According to DFT-r2SCAN, CsRbMg₄Hg₄As₆ (space group No. 69) has a ΔH_mix relative to CsMg₂Hg₂As₃ (Pmmm) and RbMg₂Hg₂As₃ (Pmmm) of 1.048 meV atom⁻¹.

According to rVV10, a neutral v_Sn center in MnSnSe₄ (space group No. 12) (36-atom cell, μi = μi(pure element)) has an energy of formation of 2.67 eV.

According to TASK, a P_Mg center in magnesium telluride (MgTe) (space group No. 216) (1/16 substitution) has a total spin moment per cell of 0.987 μB and a max. atomic spin moment ms of 0.335 μB.

At the PBEsol+D3 level, a Sb_Te center (site 5 of 6) in MgCd₄ZnTe₆ (space group No. 156) (with 4.17% antimony) (remark: doubtful: the moment doesn't fit the electron count, so bands are partly filled on this k-mesh) shows a total spin moment per cell of 0.555 μB and a max. atomic spin moment ms of 0.211 μB.

According to DFT-HSE06, the (010) surface of ZrNiB4 (space group Cmmm) (9.1 Å film) has a density of states N(E) averaged over approximately EF ± 0.2 eV of 0.160 states/eV per atom.

At the PET-OMat-S (machine-learned potential) level, a neutral Au_Mg center in Ca₃Mg₂Au₃ (space group No. 193) (32-atom cell, μi = μi(pure element)) shows an energy of formation of -0.27 eV.

At the DFT-PBEsol level, the (010) face of Ti₃Mo₅ (space group No. 12) (6.7 Å thick) shows a density of states N(E) averaged over approximately EF ± 0.2 eV of 1.226 states/eV per atom.

According to MACE-MPA-0+D3(BJ) (machine-learned potential), HgZn₂S₃ (space group No. 43) (remark: without LO-TO splitting) has a top zone-centre optical mode of 327 cm-1.

As measured, MnAl3 (phase not stated) has a density of 3.896 g/cm³ (X-ray). According to DFT-r2SCAN, MnAl₃ (space group No. 136) has a unit-cell parameter a of 6.222 Å, a c-axis lattice parameter of 6.609 Å, a mass density of 3.527 g/cm3, an average nearest-neighbour interatomic distance of 2.411 Å and a minimum distance between any two atoms of 2.405 Å.

According to HSE12s, the (110) face of CoNiZnGe (space group No. 216) (4.0 Å thick) (remark: doubtful: it includes the strain energy of another functional's geometry) has a surface energy per unit area of 1.04 J m-2.

At the DFT-PBEsol level, the (110) face of rocksalt dysprosium monosulfide (7.8 Å thick) (remark: not the ground state; doubtful: the run may have ended in a false, metastable or unconverged electronic or spin state) shows a work function Φ of 2.69 eV.

According to DFT-r2SCAN, the (010) surface of Na2PtS2 (space group Immm) (13.2 Å film) has a surface energy per unit area of 0.44 J m-2.

According to HSEsol, a Cd_Zr center in Zr₃Zn₃N (space group No. 227) (1/12 substitution) has a density of states N(E) averaged over approximately EF ± 0.4 eV of 0.448 states/eV per atom.

According to DFT-HSE06, the (010) surface of ZnVO3 (space group Cmcm) (20.3 Å film) has a calculated Eg of 3.26 eV.

At the PET-OMAD-S (machine-learned potential) level, In₅Te₂SeS₂ (space group No. 166) shows a formation energy of -0.37 eV atom⁻¹.

According to HISS, Fe3Al2Si (space group P63/mmc) has a calculated Eg of 0.00 eV.

According to DFT-PBEsol, a neutral v_Ba center in BaGa₂Se₂Te₂ (space group No. 66) (42-atom cell, μi = μi(pure element)) has an energy of formation of 6.14 eV.

At the DFT-r2SCAN level, the (010) face of Mg₄La₂IrRh (space group No. 38) (8.3 Å thick) shows an average nearest-neighbour interatomic distance of 2.659 Å, a vertical distance between the film's topmost and bottommost nuclei of 6.543 Å and a minimum distance between any two atoms of 2.376 Å.

At the DFT-HSE06 level, the (110) face of Cs₃CoH₆ (space group No. 225) (9.3 Å thick) shows a vertical distance between the film's topmost and bottommost nuclei of 8.328 Å and a minimum distance between any two atoms of 1.546 Å.

At the PET-OMat-S (machine-learned potential) level, a Ga_Al center (13-fold site) in Ti₆Pt₇Al₁₆ (space group No. 225) (1/16 substitution) shows an energy of substitution of 0.58 eV.

At the PET-MAD-S 1.6+D3(BJ) (machine-learned potential) level, NaBaHgBi (space group No. 216) shows a polycrystalline shear modulus in the Voigt-Reuss-Hill approximation of 7.44 GPa, a VRH Young's modulus of 20.32 GPa, an elastic stiffness coefficient c11 of 48.55 GPa, an elastic stiffness coefficient c12 of 13.24 GPa, an elastic stiffness coefficient c44 of 3.80 GPa and a Voigt-Reuss-Hill Poisson ratio ν_VRH of 0.365.

According to vdW-DF-C09, a neutral v_Al center (5-fold site) in aluminium oxide (Al₂O₃) (space group No. 194) (in the aluminum-rich limit, using a cell of 40 atoms) (remark: doubtful: it includes the strain energy of another functional's geometry) has an energy of formation of 11.63 eV.

At the OFR2 level, Ta substituting for Mo in MoP2 (space group Cmc21) (1 in 12) (remark: doubtful: it includes the strain energy of another functional's geometry) shows an energy of substitution of -0.15 eV.

According to DFT-HSE06, a neutral v_Ge center (site 2 of 4) in Y₃Mn₂Ge₇ (space group No. 10) (supercell size: 24 atoms) has a density of states N(E) averaged over approximately EF ± 0.4 eV of 0.388 states/eV per atom, a DOS spin polarization near EF of -10.33 %, a total spin moment per cell of 12.79 μB and a max. atomic spin moment ms of 3.519 μB.

At the DFT-HSE06 level, a Mo_Re center (site 2 of 3) in Cs₄Re₆Se₁₃ (space group No. 15) (1/12 substitution) shows a calculated maximum gap around the Fermi energy of 1.813 eV and a calculated energy of the lowest unoccupied state relative to the highest occupied state of 0.000 eV.

At the DFT (LDA) level, a (001) film of MgRuO4 (about 8 Å thick ({101} on the underlying tetragonal axes), with Se for the outermost O) shows a density of states N(E) averaged over approximately EF ± 0.2 eV of 0.689 states/eV per atom, a DOS spin polarization near EF of 18.53 % and a max. atomic spin moment ms of 0.816 μB.

At the DFT-PBEsol level, a neutral v_Co center (site 2 of 5) in IrCo₁₄Pt (space group No. 123) (supercell size: 32 atoms) shows a density of states N(E) averaged over approximately EF ± 0.4 eV of 1.268 states/eV per atom, a DOS spin polarization near EF of -46.71 %, a total spin moment per cell of 46.08 μB and a max. atomic spin moment ms of 1.747 μB.

At the rVV10 level, Ta₂Sn₃Se₁₀ (space group No. 2) shows a density of states N(E) averaged over approximately EF ± 0.4 eV of 0.315 states/eV per atom.

At the DFT-PBEsol level, the (010) face of RhCoCuAl₃ (space group No. 38) (8.3 Å thick) shows a work function Φ of 4.78 eV.

According to DFT-r2SCAN, an Ag_Ru center (site 1 of 2) in Ru₃Rh₂CoAl₆ (space group No. 12) (1/6 substitution) has an energy of substitution of 1.26 eV.

At the rVV10 level, Ge₂PtS₂Te₂ (space group No. 12) shows a bulk modulus of 39 GPa.

According to DFT-PBEsol, the (100) face of Ni₃Cu₄ (space group No. 12) (4.1 Å thick) has a net magnetization of 0.14 Bohr magnetons per atom.